## PmLaO3 [Cm, monoclinic]
r2SCAN meta-GGA results
remark: 4f moments left out
net magnetic moment: 0.00 μB/atom

## Fe3Mn3CaP4 [P-6m2, hexagonal]
DFT (PBE) results
net magnetic moment: 0.72 μB/atom

## KI3 [I-4m2]
DFT (PBE) results
net magnetic moment: 0.00 μB/atom

## chalcopyrite GaLiSe2
r2SCAN meta-GGA results
net magnetic moment: 0.00 μB/atom

## CsSrN9 [C2/c, monoclinic]
r2SCAN meta-GGA results
net magnetic moment: 0.00 μB/atom

## ThSb2 [P4/nmm, tetragonal]
r2SCAN meta-GGA results
net magnetic moment: 0.00 μB/atom

## OsCs2O4Br2 [P1, triclinic]
r2SCAN+rVV10 results
net magnetic moment: 0.00 μB/atom

## V2H [P42/m]
r2SCAN meta-GGA results
net magnetic moment: 0.00 μB/atom

## BeCaK2F6 [Fm-3m, cubic]
DFT (PBE) results
net magnetic moment: 0.00 μB/atom

## Cr5CsTe2Se6 [C2/m, monoclinic]
DFT (PBE) results
net magnetic moment: 1.07 μB/atom

## TiFe2Si [Fm-3m, cubic]
DFT (PBE) results
net magnetic moment: 0.00 μB/atom

## Cr2Mn2MgSe6 [R-3, rhombohedral]
r2SCAN meta-GGA results
net magnetic moment: 1.45 μB/atom